Within PBEsol ΔSCF on r²SCAN+rVV10 geometries, a surface Hf atom (bonded to 7 O; 2.0 Å below the adsorbate-free surface's top heavy atom) beside reacted HCl (split into Cl (on Hf) and H (on O)) on hydroxyl-covered m-HfO2(-111) with terminal OH at 2.3/nm², bridging OH at 2.3/nm² and H2O at 2.3/nm² (coverage 0.76 per nm²) (remark: its lab check passed, but had no case like this; other products may be lower; less sure for a transition metal in a compound) is found to have a Hf 4f7/2 binding energy shift relative to the substrate peak of 0.24 eV.